1. the gas-phase dissociative electron attachment e⁻ + ZrCl3(OMe) → ZrCl3⁻ + OCH3: PBE0-D3(BJ)//ωB97X-D3(BJ) (remark: not checked against measurements; a ground state's spin is unsure) thermochemical threshold energy at 0 K 3.53 eV
2. zincblende GeSi (F-43m, No. 216), substitutional Hf on the Si site (Hf_Si): HSE06 hybrid DFT (remark: spin-orbit coupling matters here, and is left out; a charge may not be stable; less sure for a partly filled d or f shell) transition level above valence band (+2/+1) 0.03 eV, transition level below conduction band (+2/+1) 1.06 eV, transition level above valence band (+1/0) 0.06 eV, transition level below conduction band (+1/0) 1.04 eV
3. gas-phase reaction [ZnMe(NEt2)]2 → 2 ZnMe(NEt2): CCSD(T)//PBE0-D3(BJ) (remark: not checked against measurements) dissociation enthalpy at 298 K 142.2 kJ/mol
4. amorphous In2O3, O atom (bonded to 3 In; 3.18 Å from the defect) at interstitial H (charge -1; as H on metal; nearest metals In at 1.7 Å, In at 2.0 Å, In at 3.0 Å, In at 3.1 Å and In at 3.1 Å): LAK on r2SCAN geometries (remark: such values missed their lab check; a learned potential made the glass; usually not the lowest form at this charge; includes a lasting rearrangement of the glass) quadrupole coupling C_Q of ¹⁷O 5.53 MHz
5. diamond-cubic germanium (Fd-3m, No. 227), substitutional K (K_Ge): r2SCAN with HSE06 band edges (remark: a further charge may be stable; this method missed its lab check) highest stable charge 0.00 e
6. clean α-Al2O3(0001) slab, C atom (bonded to 3 H and Al, and to Al of the surface; one of 2 alike) of intact adsorbed AlMe2Cl, adsorbed at a surface density of 0.73 × 10¹⁴ per cm²: HSE06 ΔSCF on r2SCAN+rVV10 geometries (remark: its lab check passed, but had no case like this) core-level C 1s binding energy (from the vacuum level of the adsorbate-free surface, calibrated to one measured line) 289.54 eV
7. ZrO2, tetragonal, S.G. P42/nmc, cation sites 12.5% Ga and 12.5% Nb, unstressed, disorder represented by a single Zr24Ga4Nb4O64 quasirandom cell: r2SCAN+rVV10 (remark: the tetragonal cell is distorted, and is tetragonal only on average) effective coordination number of Ga 4.5, mean bond length of Ga 1.919 Å, effective coordination number of Zr 6.3, mean bond length of Zr 2.129 Å, effective coordination number of Nb 5.4, mean bond length of Nb 1.982 Å
8. amorphous InGaZnO4 of low density (4.75 g/cm³), Ga atom (with a share of the trapped electrons; neighbours O at 1.83, 1.88 and 1.88 Å; nearest metal In at 2.74 Å; 6.31 Å from the defect) at interstitial H (charge -1; as a hydroxyl; nearest metals In at 2.7 Å, In at 2.8 Å, In at 2.8 Å, Ga at 2.8 Å and Ga at 2.9 Å): LAK on r2SCAN geometries (remark: such values missed their lab check; a learned potential made the glass; it may ionize in a larger cell; metals trap two of the electrons, and in HSE06 such forms are almost never as stable as charge +1; includes a lasting rearrangement of the glass) quadrupole coupling C_Q of ⁷¹Ga -20.0 MHz, field-gradient asymmetry η 0.72
9. Ta(NH2)I4_ads → Ta(HI)(NH)I3_ads on TaN(10-11) (ε phase, N surface termination): r2SCAN+rVV10//rev-vdW-DF2 (remark: the same calculation in rev-vdW-DF2 missed its lab check; the barrier may be far too high, as the path may not begin at the reactant's lowest pose; only an estimate, as no saddle converged; a reactant or product has no intact minimum) activation barrier from the adsorbed reactant 3.35 eV
10. gaseous Co(allyl)⁻, quartet, anion of: (allyl)cobalt: ωB97X-D3(BJ) (remark: a ground state's spin is unsure) shortest Co-C distance (center to ligand) 2.039 Å, longest Co-C distance (center to ligand) 2.224 Å
11. dissociation step *CHCC → *CHC + *C on the (10-11) facet of Ru: r2SCAN+rVV10//rev-vdW-DF2 (remark: not checked against measurements) reaction energy (each species adsorbed separately) -0.99 eV
12. isolated neutral Ca–Te atom pair, lowest-energy state found, classical scattering from the repulsive branch, as a function of c.m. collision energy: scalar-relativistic r2SCAN (remark: not checked against measurements) momentum-transfer cross section (at 100 eV) 4.93 Å², momentum-transfer cross section (at 300 eV) 2.91 Å², momentum-transfer cross section (at 1000 eV) 1.45 Å², momentum-transfer cross section (at 3000 eV) 0.722 Å²